Simulation summary

Q: What does DFT (LDA) give for the (100) surface of MnFe2Ni3 (C2/m) (3.7 Å film)?
A: The net magnetic moment is 1.91 μB/atom.